rev-vdW-DF2 predicts that the CH2CH2CHCHCH ring adsorbed on Rh(211) has a shortest C-Rh distance (adsorbate C, surface Rh) of 2.10 Å and a longest C-C bond length in the adsorbate of 1.55 Å.